Computed values

Formula	Symmetry	Method	Remark	Enthalpy of formation [eV atom⁻¹]
AuAsO4	C2/c	GGA-PBEsol	doubtful: two programs disagree under PBEsol	-0.78
Ba3Al2Ge2	Immm	HSE	-	-0.54
Cd4La3CePd8	R-3m	PET-OMat-S (machine-learned potential)	-	-0.66
Pt6FeIr	P-3m1	BEEF-vdW	doubtful: it includes the strain energy of another functional's geometry	0.00
Ta6SiC2	P-6	GGA-PBEsol	-	-0.22
Ba2SrZn3In9	Fmm2	PET-MAD-S 1.6 (machine-learned potential)	-	-0.48
CCl2Se4	Pna21	PET-OMat-S+D3(BJ) (machine-learned potential)	-	-0.02
CuRh2Se4	Fd-3m	r²SCAN	-	-0.48